Compound, Symmetry, System, Functional, Remark, Ionization energy [eV]
MgZnO2, R3m, "(11-20) surface plane, 8.1 Å thin film", HSE03, -, 6.37
ScGa2Al3N6, C2/m, "(010) surface, 13.4 Å film", DFT (r2SCAN), -, 5.08
Bi3SbS2TeSe3, Cm, "ultrathin sheet, 1 ML", r2SCAN+D3(BJ), doubtful, 6.16
Pb5SSe2Te2, R3m, "(11-20) surface plane, 8.8 Å thin film", DFT (PBEsol), -, 4.77
HgZnSeTe, P3m1, "(11-20) surface plane, 4.3 Å thin film", rSCAN, -, 5.88
LiGaS2, Pna2_1, "(100) surface plane, 16.4 Å thin film", BLYP, -, 5.81
YSc4N5, C2/m, "(100) surface plane, 9.3 Å thin film", DFT (PBE), -, 3.80
BiAsSe2Te, R3m, "ultrathin sheet, N = 3 layers", DFT (LDA), doubtful, 5.74
LiSbTe2, P-42_1m, "(100) surface plane, 7.3 Å thin film", DFT (r2SCAN), -, 5.18
V2O5, Pmmn, "(010) surface plane, 11.6 Å thin film", DFT (r2SCAN), -, 6.50
epsilon-Bi2O3, Pccn, "(001) surface plane, 8.4 Å thin film", DFT (PBEsol), -, 6.40
SnGeO4, -, "slab model of the (001) surface, ~8 Å thick ({101} of the parent tetragonal lattice), outermost O replaced by Se", DFT (PBE), -, 5.29